Relaxed structures from a DFT study of an O vacancy near the interface of Al2O3 on In0.5Ga0.5As(110)

They can include metastable forms and reference structures, such as a clean host or a free molecule. Learned potentials proposed many of the starting structures, and made any amorphous part.

A periodic cell (Al60As54Ga30H4In24O89, charge -1, net moment 1 μB), relaxed in r2SCAN:
261
Lattice="11.849 0 0 0 12.4576 0 0.4713 -0.3127 30.4117" pbc="T T T"
As 7.585 8.034 0.067
As 1.667 3.871 0.193
Ga 9.157 6.115 0.332
As 1.743 7.885 0.328
As 1.58 12.179 0.311
As 7.784 3.944 0.486
Ga 3.221 5.789 0.537
Ga 9.07 1.79 0.613
Ga 8.956 9.957 0.669
Ga 2.79 10.119 0.743
As 7.733 12.152 0.802
Ga 2.733 1.813 0.88
H 8.519 12.174 2.096
In 6.203 7.959 2.311
In 0.236 3.932 2.4
In 6.12 3.884 2.513
As 10.395 5.942 2.501
In 0.169 7.968 2.476
As 4.447 9.969 2.547
In 0.175 12.15 2.531
As 10.492 1.83 2.618
As 4.433 1.864 2.637
As 4.519 5.949 2.612
As 10.442 10.058 2.624
In 5.839 12.157 2.671
As 7.641 8.036 4.544
Ga 9.02 1.807 4.639
As 1.723 3.916 4.597
As 7.677 3.888 4.628
Ga 9.044 5.979 4.593
As 1.75 8.015 4.584
Ga 9 10.106 4.642
As 1.75 12.186 4.64
Ga 3.073 1.842 4.711
Ga 3.149 5.957 4.656
Ga 3.096 10.093 4.652
As 7.603 12.188 4.657
In 0.123 8.055 6.648
As 10.38 1.82 6.722
In 0.119 3.914 6.672
In 6.082 3.905 6.715
As 4.476 5.976 6.73
As 10.368 5.985 6.698
In 6.076 8.051 6.659
As 4.471 10.129 6.713
As 10.373 10.138 6.698
In 0.135 12.206 6.706
As 4.456 1.843 6.766
In 6.056 12.221 6.769
As 1.711 8.082 8.738
Ga 3.064 1.869 8.821
Ga 9.032 1.851 8.817
As 1.691 3.935 8.782
As 7.665 3.923 8.812
Ga 3.077 6.003 8.766
Ga 9.026 6.008 8.791
As 7.66 8.083 8.761
Ga 3.085 10.154 8.776
Ga 9.021 10.163 8.77
As 1.718 12.234 8.797
As 7.655 12.24 8.838
As 4.468 6.019 10.803
In 6.059 8.096 10.845
In 11.973 8.111 10.829
As 4.47 10.175 10.83
As 10.36 10.188 10.839
As 4.423 1.882 10.897
As 10.363 1.87 10.923
In 6.05 3.932 10.884
In 11.972 3.942 10.896
As 10.371 6.024 10.882
In 6.029 12.281 10.904
In 11.982 12.258 10.892
Ga 8.907 10.25 12.847
Ga 8.954 6.025 12.933
Ga 3.127 6.05 12.86
As 1.757 8.128 12.876
Ga 3.159 10.195 12.927
Ga 3.113 1.901 13.015
Ga 8.978 1.888 13.014
As 1.76 3.983 12.955
As 7.587 3.961 13.01
As 7.612 8.117 12.954
As 1.774 12.255 12.952
As 7.55 12.313 13.026
In 11.821 8.153 14.794
As 10.277 10.225 14.837
In 11.908 12.252 14.928
As 10.481 1.94 15.016
As 10.341 6.021 14.968
As 4.393 6.088 14.971
As 4.513 10.247 15.021
As 4.468 1.93 15.141
In 12.038 4.018 15.052
In 6.04 8.127 15.078
In 6.026 4.014 15.156
In 6.195 -0.103 15.337
Ga 2.59 6.365 16.649
Ga 2.776 9.981 16.752
Ga 8.952 10.295 16.914
Ga 2.85 2.014 17.017
As 7.947 3.823 17.018
As 1.716 12.272 16.971
Ga 9.008 6.039 17.066
As 1.098 8.226 17.059
As 7.604 8.097 17.212
As 1.514 4.201 17.308
As 7.811 -0.028 17.419
Ga 9.634 1.771 17.365
O 3.586 6.742 18.238
H 3.516 9.559 18.176
H 7.178 3.89 18.322
O 10.357 10.117 18.295
O 10.82 2.948 18.474
O 3.434 1.558 18.919
O 9.972 5.649 18.866
O 10.498 0.615 18.99
O 5.027 4.215 19.119
Al 11.349 4.561 19.139
Al 11.007 11.468 19.221
Al 2.136 0.247 19.322
Al 3.872 5.474 19.397
Al 3.878 8.094 19.36
O 5.285 9.19 19.555
Al 7.082 8.582 19.666
Al 9.766 9.241 19.741
O 8.091 10.012 19.747
O 0.814 11.325 19.776
O 8.802 7.791 19.881
Al 11.176 1.957 19.971
Al 4.053 2.845 19.974
O 6.312 11.707 20.097
O 2.815 4.261 20.176
O 3.254 11.355 20.191
O 1.127 1.508 20.26
O 0.677 5.795 20.32
Al 9.026 6.162 20.284
O 2.285 8.474 20.259
O 5.962 2.44 20.423
Al 6.276 4.161 20.393
O 4.589 6.753 20.413
Al 4.925 10.725 20.36
O 7.374 5.532 20.531
Al 1.915 10.204 20.523
O 11.309 8.706 20.627
Al 6.329 0.813 20.791
O 10.911 3.718 20.768
Al 0.775 7.511 20.804
O 10.108 10.901 20.787
Al 8.134 11.326 20.857
O 8.062 0.669 21.142
Al 1.692 4.783 21.442
O 6.759 8.109 21.441
Al 5.931 6.508 21.576
O 10.688 1.285 21.671
O 3.568 2.343 21.672
Al 1.881 1.975 21.779
O 5.425 4.677 21.865
O 9.847 6.059 21.9
O 5.178 0.537 22.044
Al 11.21 10.067 21.99
O 1.216 10.091 22.142
O 5 10.279 22.1
Al 9.043 1.526 22.262
Al 10.21 4.329 22.288
O 1.155 3.393 22.49
O 7.793 10.684 22.501
O 8.757 3.249 22.646
O 2.678 5.605 22.63
O 0.582 7.196 22.587
Al 6.519 9.424 22.611
O 1.485 0.653 22.916
Al 11.546 0.533 23.013
Al 4.825 2.106 23.006
Al 10.684 7.243 23.078
O 5.218 6.727 23.161
O 10.475 8.989 23.204
Al 4.708 11.706 23.183
Al 4.331 5.173 23.316
O 11.084 11.373 23.32
Al 1.963 9.77 23.71
O 9.006 0.611 23.78
O 11.105 4.505 23.774
O 2.897 8.304 23.77
O 6.439 2.049 23.881
Al 1.95 6.735 23.853
Al 7.598 3.358 24.147
O 4.306 3.569 24.055
O 3.215 10.992 24.105
O 4.092 0.852 24.159
O 6.144 8.839 24.21
Al 7.903 11.641 24.165
O 6.155 11.754 24.155
O 11.326 1.724 24.302
Al 0.517 3.236 24.309
Al 4.512 7.774 24.377
Al 2.349 0.789 24.474
Al 10.724 10.161 24.624
O 6.958 4.816 24.709
O 10.078 6.823 24.679
O 2.095 2.457 24.926
O 3.59 6.17 24.879
O 0.714 9.828 24.926
O 8.883 10.421 24.988
Al 9.768 1.487 25.163
O 0.894 6.417 25.163
Al 5.817 0.682 25.295
O 8.856 2.984 25.38
Al 11.283 5.507 25.355
Al 3.695 3.025 25.62
O 7.531 0.359 25.89
O 12.05 3.951 25.935
Al 6.529 8.584 25.92
Al 3.299 11.166 25.916
O 2.077 -0.014 25.996
O 7.487 7.094 26.135
O 4.782 8.286 26.117
Al 9.248 7.099 26.219
Al 6.776 5.409 26.32
O 4.889 11.622 26.327
O 4.925 1.919 26.364
O 10.784 10.356 26.426
Al 3.643 5.814 26.626
O 10.151 1.292 26.82
O 2.92 4.164 26.782
O 2.542 9.874 26.816
Al 0.683 10.016 26.787
Al 8.96 10.182 26.787
O 10.188 5.761 26.876
O 7.095 9.91 26.928
O 5.251 5.539 27.005
Al 8.922 3.22 27.148
Al 1.264 3.844 27.336
O 9.429 8.473 27.303
O 7.646 4.415 27.541
Al 3.728 8.705 27.489
Al 7.865 0.39 27.622
O 2.893 7.12 27.61
Al 1.746 0.463 27.747
Al 5.729 10.842 27.7
O 0.933 2.094 27.814
O 12.269 8.478 27.787
O 0.504 11.613 27.908
O 9.023 11.546 27.962
Al 4.906 1.293 28.104
O 8.001 2.047 28.127
Al 11.061 1.91 28.169
O 10.37 3.529 28.203
O 0.714 5.364 28.215
O 6.246 -0.026 28.319
O 3.34 0.634 28.334
Al 10.755 5.279 28.535
Al 1.325 7.065 28.456
O 4.711 9.691 28.508
Al 10.664 8.446 28.615
Al 10.705 11.6 28.692
Al 6.934 3.323 28.879
O 5.393 2.635 29.051
O 10.674 0.793 29.472
O 10.582 9.997 29.488
H 4.71 5.595 29.768

A periodic cell (Al60As54Ga30H4In24O89), relaxed in r2SCAN:
261
Lattice="11.849 0 0 0 12.4576 0 0.4713 -0.3127 30.4117" pbc="T T T"
As 7.54 8.049 0.059
As 1.679 3.886 0.174
Ga 9.16 6.186 0.322
As 1.578 12.201 0.295
As 1.76 7.886 0.366
As 7.818 3.995 0.462
Ga 3.249 5.789 0.54
Ga 9.08 1.819 0.63
Ga 8.961 9.934 0.638
Ga 2.789 10.145 0.751
As 7.757 12.163 0.791
Ga 2.751 1.831 0.866
H 8.554 12.166 2.077
In 6.198 7.991 2.325
In 0.247 3.954 2.388
In 6.143 3.924 2.513
As 10.393 5.959 2.485
In 0.168 7.981 2.51
As 4.443 9.998 2.547
In 0.173 12.166 2.522
As 4.455 1.893 2.612
As 10.502 1.853 2.62
As 4.527 5.971 2.615
As 10.441 10.07 2.597
In 5.852 12.179 2.662
As 7.641 8.052 4.544
Ga 9.024 1.82 4.645
As 1.724 3.935 4.586
As 7.682 3.9 4.629
Ga 9.04 5.993 4.588
As 1.757 8.033 4.595
Ga 9.001 10.121 4.633
As 1.751 12.209 4.625
As 7.606 12.203 4.649
Ga 3.083 1.864 4.693
Ga 3.151 5.971 4.66
Ga 3.094 10.117 4.659
As 10.382 1.834 6.721
In 0.119 3.927 6.668
In 6.078 3.918 6.718
As 4.475 5.991 6.729
As 10.368 5.999 6.686
In 0.121 8.07 6.657
In 6.073 8.067 6.664
As 4.47 10.145 6.713
As 10.375 10.154 6.687
In 0.138 12.222 6.701
As 4.454 1.855 6.753
In 6.056 12.236 6.766
As 1.708 8.093 8.742
Ga 3.06 1.879 8.815
Ga 9.027 1.861 8.818
As 1.689 3.946 8.777
As 7.662 3.934 8.808
Ga 3.072 6.014 8.768
Ga 9.022 6.018 8.785
As 7.659 8.094 8.759
Ga 3.081 10.165 8.779
Ga 9.018 10.176 8.765
As 1.715 12.244 8.793
As 7.652 12.251 8.835
As 4.464 6.027 10.802
In 6.055 8.104 10.846
In 11.966 8.119 10.833
As 4.466 10.182 10.832
As 10.354 10.196 10.836
As 4.419 1.889 10.89
As 10.358 1.877 10.921
In 6.044 3.94 10.884
In 11.966 3.95 10.894
As 10.366 6.031 10.875
In 6.024 12.288 10.904
In 11.976 12.265 10.89
Ga 8.899 10.255 12.848
Ga 8.946 6.028 12.928
Ga 3.12 6.056 12.86
As 1.75 8.133 12.879
Ga 3.153 10.199 12.93
As 1.768 12.259 12.95
Ga 3.106 1.905 13.008
Ga 8.97 1.892 13.011
As 1.755 3.988 12.951
As 7.579 3.965 13.01
As 7.607 8.121 12.955
As 7.543 12.317 13.027
In 11.814 8.156 14.798
As 10.27 10.228 14.84
In 11.9 12.255 14.923
As 10.472 1.943 15.013
In 12.032 4.018 15.047
As 10.336 6.022 14.962
As 4.384 6.091 14.972
As 4.504 10.248 15.028
As 4.46 1.928 15.138
In 6.032 8.129 15.078
In 6.013 4.015 15.154
In 6.189 -0.103 15.341
Ga 2.579 6.364 16.648
Ga 2.764 9.976 16.757
Ga 8.951 10.295 16.92
Ga 2.842 2.003 17.012
As 7.937 3.824 17.017
As 1.701 12.265 16.976
Ga 9.002 6.038 17.056
As 1.085 8.222 17.067
As 7.601 8.098 17.213
As 1.508 4.196 17.307
As 7.806 -0.029 17.428
Ga 9.619 1.774 17.356
O 3.573 6.74 18.241
H 3.499 9.551 18.192
H 7.184 3.894 18.331
O 10.352 10.108 18.314
O 10.811 2.933 18.471
O 3.436 1.545 18.92
O 9.965 5.635 18.866
O 10.491 0.603 19.006
O 5.014 4.208 19.111
Al 11.346 4.548 19.121
Al 11.006 11.46 19.233
Al 2.137 0.238 19.32
Al 3.858 5.467 19.393
Al 3.867 8.091 19.361
O 5.281 9.179 19.561
Al 7.077 8.571 19.665
Al 9.759 9.229 19.751
O 8.088 9.999 19.775
O 0.811 11.317 19.791
O 8.797 7.778 19.885
Al 11.184 1.944 19.963
Al 4.049 2.837 19.968
O 6.318 11.694 20.112
O 2.806 4.249 20.177
O 3.253 11.35 20.205
O 1.133 1.5 20.262
O 0.669 5.793 20.32
Al 9.02 6.148 20.279
O 2.275 8.471 20.278
O 5.966 2.436 20.416
Al 6.268 4.157 20.375
O 4.577 6.745 20.416
Al 4.925 10.717 20.355
O 7.365 5.526 20.536
Al 1.913 10.202 20.538
O 11.29 8.696 20.663
Al 6.339 0.81 20.78
O 10.927 3.706 20.766
Al 0.765 7.505 20.805
O 10.105 10.897 20.814
Al 8.142 11.316 20.876
O 8.068 0.657 21.153
Al 1.675 4.771 21.43
O 6.754 8.099 21.447
Al 5.925 6.497 21.571
O 10.71 1.268 21.676
O 3.574 2.336 21.675
Al 1.887 1.965 21.777
O 5.41 4.666 21.854
O 9.841 6.047 21.9
Al 11.199 10.06 22.012
O 5.202 0.545 22.051
O 5.007 10.282 22.101
O 1.205 10.096 22.162
Al 9.067 1.515 22.252
Al 10.225 4.322 22.281
O 1.16 3.381 22.496
O 7.814 10.666 22.534
O 8.78 3.234 22.649
O 2.654 5.601 22.622
O 0.566 7.189 22.592
Al 6.517 9.419 22.606
O 1.501 0.642 22.925
Al 11.563 0.52 23.02
Al 4.836 2.11 23.001
Al 10.671 7.224 23.078
O 5.204 6.71 23.162
Al 4.728 11.71 23.179
Al 4.305 5.162 23.284
O 10.495 8.977 23.259
O 11.09 11.365 23.366
Al 1.963 9.793 23.719
O 9.018 0.619 23.781
O 11.117 4.509 23.774
Al 1.925 6.732 23.845
O 2.865 8.311 23.781
O 6.447 2.043 23.899
Al 7.635 3.329 24.137
O 4.316 3.573 24.056
O 3.236 10.985 24.111
O 4.105 0.852 24.165
O 6.12 8.837 24.202
O 6.17 11.749 24.163
Al 7.92 11.66 24.166
O 11.347 1.721 24.305
Al 0.529 3.236 24.306
Al 4.48 7.763 24.359
Al 2.362 0.799 24.479
O 7.017 4.795 24.692
O 10.041 6.8 24.679
Al 10.751 10.131 24.662
O 2.106 2.46 24.937
O 3.551 6.169 24.864
O 0.725 9.91 24.98
O 8.982 10.511 25.049
Al 9.799 1.467 25.168
O 0.866 6.458 25.169
Al 5.83 0.7 25.283
O 8.891 2.964 25.395
Al 11.282 5.51 25.353
Al 3.708 3.036 25.624
O 7.54 0.355 25.887
O 12.056 3.96 25.938
Al 6.481 8.555 25.901
Al 3.333 11.178 25.908
O 2.093 -0.022 26
O 7.422 7.063 26.095
O 4.756 8.253 26.108
Al 9.172 7.033 26.198
Al 6.741 5.379 26.283
O 4.905 11.646 26.336
O 4.943 1.933 26.367
Al 3.624 5.805 26.601
O 10.804 10.056 26.625
O 10.205 1.157 26.803
O 2.909 4.162 26.784
O 2.6 9.873 26.832
Al 0.805 10.033 26.807
Al 8.827 10.173 26.792
O 10.187 5.77 26.891
O 7.038 9.907 26.883
O 5.221 5.469 26.962
Al 8.89 3.277 27.135
Al 1.268 3.835 27.342
O 9.239 8.404 27.313
O 7.63 4.45 27.541
Al 3.764 8.682 27.512
Al 7.878 0.409 27.612
O 2.932 7.1 27.632
Al 5.718 10.865 27.711
Al 1.763 0.467 27.753
O 0.934 2.086 27.806
O 0.491 8.39 27.823
O 9.013 11.525 27.943
O 0.499 11.601 27.865
Al 4.922 1.306 28.101
Al 11.058 1.892 28.127
O 8.016 2.07 28.101
Al 10.707 8.873 28.121
O 10.362 3.505 28.158
O 0.703 5.367 28.227
O 6.268 -0.015 28.323
O 3.359 0.638 28.326
Al 10.752 5.226 28.523
Al 1.411 7.012 28.526
O 4.741 9.684 28.515
Al 10.695 11.648 28.695
Al 6.94 3.341 28.887
O 5.41 2.635 29.063
O 10.59 10.01 29.435
O 10.679 0.813 29.461
H 4.726 5.612 29.761

A periodic cell (Al60As54Ga30H4In24O89), relaxed in r2SCAN:
261
Lattice="11.849 0 0 0 12.4576 0 0.4713 -0.3127 30.4117" pbc="T T T"
As 7.588 8.141 0.015
As 1.588 4.038 0.135
Ga 9.186 6.237 0.271
As 1.576 0.012 0.358
As 1.595 8.324 0.391
As 7.798 4.076 0.457
Ga 3.151 5.893 0.455
Ga 9.059 1.878 0.614
Ga 8.989 9.988 0.703
As 7.764 12.221 0.808
Ga 2.773 2.07 0.898
Ga 2.732 10.452 0.917
H 8.556 12.263 2.098
In 6.208 8.115 2.258
In 0.206 4.098 2.407
In 6.119 4.098 2.486
As 4.447 6.147 2.531
As 10.383 6.115 2.481
As 10.466 1.996 2.62
As 4.457 2.058 2.641
In 0.135 8.161 2.636
As 4.461 10.145 2.584
In 0.144 12.33 2.569
As 10.406 10.229 2.7
In 5.853 12.331 2.665
As 7.609 8.188 4.525
Ga 8.992 1.981 4.64
As 1.715 4.059 4.581
As 7.647 4.067 4.62
Ga 3.137 6.095 4.642
Ga 9.03 6.141 4.583
As 1.747 12.338 4.649
Ga 3.075 1.991 4.715
As 1.767 8.166 4.659
Ga 3.102 10.254 4.682
Ga 8.951 10.272 4.686
As 7.582 12.366 4.67
As 10.365 1.974 6.706
In 0.112 4.06 6.67
In 6.072 4.051 6.726
As 4.465 6.115 6.713
As 10.358 6.128 6.686
In 0.107 8.199 6.702
In 6.067 8.186 6.658
As 4.478 10.273 6.718
As 10.359 10.284 6.713
In 0.119 12.358 6.711
As 4.447 1.991 6.77
In 6.045 12.375 6.789
As 1.713 -0.091 8.788
As 7.657 -0.084 8.842
Ga 3.061 2 8.832
Ga 9.026 1.987 8.809
As 1.69 4.066 8.774
As 7.66 4.055 8.812
Ga 3.068 6.135 8.763
Ga 9.022 6.136 8.792
As 1.707 8.216 8.771
As 7.658 8.207 8.752
Ga 3.079 10.287 8.761
Ga 9.013 10.292 8.785
As 4.457 6.133 10.802
In 6.056 8.201 10.835
As 4.482 10.293 10.782
As 10.362 10.301 10.842
In 6.036 -0.059 10.914
In 11.974 -0.08 10.879
As 4.432 2 10.904
As 10.369 1.997 10.895
In 6.055 4.06 10.897
In 11.979 4.062 10.894
As 10.378 6.14 10.879
In 11.973 8.226 10.87
Ga 8.913 10.332 12.849
As 1.764 -0.108 12.93
Ga 3.116 6.149 12.867
As 1.763 8.233 12.908
As 7.614 8.209 12.941
Ga 3.162 10.299 12.853
As 7.59 -0.032 13.013
Ga 3.114 1.987 13.02
Ga 8.984 2.011 12.976
As 1.764 4.072 12.954
As 7.608 4.089 13.013
Ga 8.998 6.151 12.955
In 11.857 -0.123 14.871
In 11.944 8.312 14.941
As 10.267 10.28 14.852
As 4.578 10.378 14.862
As 10.456 2.035 14.983
In 12.042 4.091 15.048
As 4.384 6.153 14.977
As 10.43 6.16 14.994
In 6.008 8.204 15.038
In 6.013 4.077 15.136
As 4.455 1.993 15.155
In 6.229 -0.016 15.306
Ga 2.62 6.463 16.689
Ga 3.026 10.322 16.729
As 1.619 -0.078 16.92
Ga 8.919 10.266 16.917
Ga 2.803 2.046 17.022
As 7.928 3.831 16.992
Ga 9.019 6.024 17.015
As 1.387 8.496 17.142
As 7.575 8.064 17.165
Ga 9.607 1.758 17.322
As 1.503 4.273 17.324
As 7.81 -0.022 17.43
H 3.998 10.447 17.971
H 7.158 3.989 18.288
O 3.591 6.647 18.328
O 10.33 9.995 18.275
O 10.82 2.834 18.453
O 3.402 1.46 18.901
O 9.974 5.555 18.854
O 10.472 0.499 19.013
O 4.979 4.077 19.138
Al 11.34 4.45 19.102
Al 10.979 11.352 19.196
Al 2.104 0.149 19.287
Al 3.789 5.293 19.408
Al 3.86 7.853 19.581
Al 7.038 8.444 19.613
O 5.164 9.028 19.564
Al 9.737 9.109 19.715
O 8.043 9.877 19.671
O 0.788 11.194 19.725
O 8.761 7.666 19.871
Al 11.167 1.835 19.96
Al 4.025 2.693 19.996
O 6.261 11.574 20.054
O 2.773 4.094 20.24
O 3.197 11.282 20.239
O 1.105 1.375 20.264
Al 9.001 6.034 20.257
O 2.292 8.37 20.345
Al 4.855 10.614 20.315
O 5.935 2.305 20.401
Al 6.242 4.022 20.396
O 0.706 5.711 20.417
O 7.345 5.394 20.536
O 4.515 6.507 20.533
Al 1.878 10.113 20.529
O 10.93 3.616 20.744
O 11.284 8.552 20.655
O 10.065 10.752 20.748
Al 8.094 11.207 20.75
Al 6.308 0.682 20.751
Al 0.779 7.403 20.909
O 8.042 0.537 21.091
O 6.693 7.952 21.387
Al 1.659 4.631 21.506
Al 5.937 6.325 21.611
O 10.663 1.201 21.676
O 3.547 2.162 21.683
Al 1.854 1.809 21.79
O 5.44 4.5 21.919
O 9.828 5.937 21.871
Al 11.168 9.95 21.97
O 5.232 0.424 22.067
O 1.183 9.962 22.144
O 4.978 10.183 22.085
Al 9.004 1.424 22.218
Al 10.207 4.209 22.26
O 7.752 10.503 22.378
O 1.132 3.216 22.525
Al 6.462 9.263 22.545
O 8.734 3.152 22.614
O 2.617 5.453 22.735
O 0.56 7.087 22.722
O 1.415 0.518 22.949
Al 11.466 0.433 23.048
Al 4.816 1.979 23.013
Al 10.613 7.148 23.028
O 5.203 6.59 23.184
O 10.401 8.881 23.178
Al 4.746 11.607 23.209
Al 4.319 5.034 23.35
O 11.042 11.25 23.269
O 8.928 0.46 23.697
O 11.128 4.388 23.745
Al 1.962 9.657 23.703
O 2.9 8.184 23.822
O 6.434 1.956 23.907
Al 1.952 6.635 23.938
Al 7.935 11.416 23.933
Al 7.584 3.286 24.13
O 4.263 3.427 24.064
O 3.216 10.883 24.106
O 4.074 0.731 24.156
O 6.16 8.737 24.179
O 6.232 11.684 24.173
Al 0.455 3.025 24.319
O 11.19 1.566 24.367
Al 4.543 7.663 24.402
Al 2.331 0.624 24.471
O 10.079 6.647 24.614
Al 10.685 10.07 24.589
O 6.895 4.726 24.686
O 3.581 6.045 24.927
O 0.673 9.639 24.882
O 8.869 10.346 24.927
O 2.056 2.28 24.971
Al 9.517 1.255 25.223
Al 5.962 0.637 25.3
Al 11.195 5.354 25.312
O 8.828 2.897 25.355
O 0.869 6.457 25.422
Al 3.677 2.846 25.616
O 12.085 3.879 25.885
Al 6.603 8.513 25.906
Al 3.357 11.078 25.916
O 2.047 -0.179 26.009
O 7.694 0.446 25.966
O 7.504 6.983 26.104
O 4.848 8.181 26.117
Al 9.275 7.073 26.168
Al 6.83 5.309 26.314
O 10.832 10.596 26.306
O 4.944 11.555 26.306
O 4.983 1.827 26.357
Al 3.757 5.655 26.663
O 2.551 9.77 26.747
Al 0.666 10.072 26.675
O 2.953 4.038 26.776
O 10.207 5.718 26.848
Al 9.026 10.137 26.751
O 10.088 1.332 26.873
O 7.125 9.871 26.903
O 9.529 8.509 26.98
Al 8.964 3.041 27.148
O 5.343 5.43 27.104
Al 1.133 6.888 27.157
Al 1.28 3.749 27.308
O 2.871 7.019 27.441
O 7.707 4.285 27.499
Al 3.741 8.609 27.451
Al 7.926 0.315 27.727
O 0.491 8.472 27.716
Al 5.76 10.755 27.682
Al 1.781 0.373 27.768
O 0.955 2.006 27.803
O 0.688 5.361 28.016
O 9.082 11.443 28.041
O 0.578 11.483 28.002
Al 4.957 1.219 28.099
Al 11.09 1.865 28.192
O 10.407 3.482 28.222
O 6.279 -0.113 28.321
O 3.386 0.562 28.285
O 8.043 1.966 28.267
Al 10.764 5.215 28.487
O 4.705 9.619 28.457
Al 10.749 11.565 28.757
Al 6.958 3.286 28.87
O 5.417 2.575 29.057
Al 12.177 8.915 29.419
O 10.718 0.764 29.496
H 4.504 5.978 29.649
O 10.888 10.048 29.708
